Simulation summary

Calculations on MgPbSe₂ [I4̄2d, No. 122] with PET-OMAD-S (machine-learned potential) yield a C11 of 46.14 GPa, a C12 of 37.75 GPa, a C13 of 35.44 GPa, a C33 of 34.58 GPa and a C44 of 2.18 GPa.

Calculations on RuPtAgAl [F4̄3m, No. 216] with MACE-MPA-0 (machine-learned potential) yield a C11 of 150.4 GPa, a C12 of 169.9 GPa and a C44 of 62.58 GPa.

With DFT (PBEsol), we obtain for CsCuBr₂I [I4/mmm, No. 139] (at the lattice parameters of CsAgBr₂I) a C11 of 24.39 GPa, a C12 of 2.81 GPa, a C13 of 2.62 GPa, a C33 of 31.60 GPa and a C44 of 4.30 GPa.

With DFT (PBEsol), we obtain for Sr₂SnGeP₄ [I4̄, No. 82] (remark: doubtful: the cell is unstable against strain in DFT) a C11 of 115.1 GPa, a C12 of 49.64 GPa, a C13 of 30.61 GPa, a C33 of 40.71 GPa and a C44 of 11.84 GPa.

With PET-MAD-S 1.6 (machine-learned potential), we obtain for PdSnF₆ [R3̄m, No. 166] (at the lattice parameters of PdPbF₆) a C11 of 15.87 GPa, a C12 of 69.35 GPa, a C13 of 45.60 GPa, a C33 of 127.6 GPa and a C44 of 16.58 GPa.

Calculations on CoCu₄In₃ [P3m1, No. 156] with MACE-MPA-0 (machine-learned potential) yield a C11 of 71.00 GPa, a C12 of 68.70 GPa, a C13 of 71.74 GPa, a C33 of 105.8 GPa and a C44 of -38.92 GPa.

Calculations on Nb [Fm-3m] with DFT (PBEsol) (remark: doubtful: the cell is unstable against strain in DFT) yield a C11 of -25.23 GPa, a C12 of 275.8 GPa and a C44 of -63.15 GPa.

Calculations on Mn₂Ir₄InAl [P4/mmm, No. 123] with DFT (PBEsol) yield a C11 of 384.0 GPa, a C12 of 106.7 GPa, a C13 of 215.0 GPa, a C33 of 273.9 GPa, a C44 of 144.9 GPa and a Poisson's ratio (Voigt–Reuss–Hill average) of 0.338.

Calculations on Mg₄Pt₂PdAu [R3̄m, No. 166] with EAM (force field) yield a C11 of 204.0 GPa, a C12 of 97.08 GPa, a C13 of 66.38 GPa, a C33 of 235.7 GPa and a C44 of 23.99 GPa.

Calculations on strontium hexafluoroplumbate(IV) [R3̄, No. 148] (at the lattice parameters of BaPbF₆) with DFT (PBEsol) yield a C11 of 23.54 GPa, a C12 of 43.21 GPa, a C13 of 12.93 GPa, a C33 of 62.07 GPa and a C44 of -0.44 GPa.

With GAM, we obtain for double perovskite Cs₂CuBiCl₆ a C11 of 37.59 GPa, a C12 of 15.45 GPa, a C13 of 25.62 GPa, a C33 of 23.93 GPa and a C44 of 10.75 GPa.

With DFT (PBEsol), we obtain for Al₃NAs₂ [P3̄m1, No. 164] (remark: doubtful: the cell is unstable against strain in DFT) a C11 of 96.65 GPa, a C12 of 157.7 GPa, a C13 of 80.81 GPa, a C33 of 210.0 GPa and a C44 of 48.29 GPa.

With r2SCAN meta-GGA, we obtain for Be₃PbS₄ [P4̄3m, No. 215] (remark: doubtful: the cell is unstable against strain in DFT) a C11 of 98.47 GPa, a C12 of 58.10 GPa and a C44 of -27.91 GPa.

Calculations on PtCoNi [P3m1, No. 156] with SevenNet-0 (machine-learned potential) yield a C11 of 342.8 GPa, a C12 of 195.3 GPa, a C13 of 92.10 GPa, a C33 of 256.7 GPa and a C44 of -189.2 GPa.

With SevenNet-l3i5 (machine-learned potential), we obtain for Hf₃Pb₂ [P4/mbm, No. 127] a C11 of 71.36 GPa, a C12 of 130.0 GPa, a C13 of 90.68 GPa, a C33 of 116.7 GPa and a C44 of 47.03 GPa.

Calculations on Pb2In2S3Po2 [P-3m1] with DFT-LDA (remark: doubtful: the cell is unstable against strain in DFT) yield a C11 of 41.74 GPa, a C12 of 45.37 GPa, a C13 of 25.29 GPa, a C33 of 47.91 GPa and a C44 of 6.06 GPa.